DFT results

crystal & case & theory & remark & NQCC C_Q for Ga-71 [MHz] \\
\hline
a-InGaZnO$_4$ (cooling rate 3 K/ps) & Ga atom (bonded to 4 O; 3.09 Å from the defect) at an O vacancy holding one H (charge +1; as H on metal; the missing O was bonded to 3 In and 1 Zn; nearest metals Zn at 2.0 Å, In at 2.0 Å, In at 2.7 Å, In at 3.1 Å and Ga at 3.3 Å) & HSE06 on r²SCAN geometries & such values missed their lab check; a learned potential made the glass & 7.8 \\